Within a collision-limit estimate on PBE0-D3(BJ), the gas-phase reaction AlMe2(OMe) → AlMe(OMe) + Me (remark: not checked against measurements) is found to have a log10(k∞,max/s⁻¹) at 200 °C of -18.7, a log10(k∞,max/s⁻¹) at 300 °C of -12.3 and a log10(k∞,max/s⁻¹) at 400 °C of -7.9.
the gas-phase reaction [LaI3]2 → 2 LaI3 was studied in a collision-limit estimate on PBE0-D3(BJ) (remark: not checked against measurements), where its log10(k∞,max/s⁻¹) at 200 °C equals -2.4, its log10(k∞,max/s⁻¹) at 300 °C equals 1.5 and its log10(k∞,max/s⁻¹) at 400 °C equals 4.3.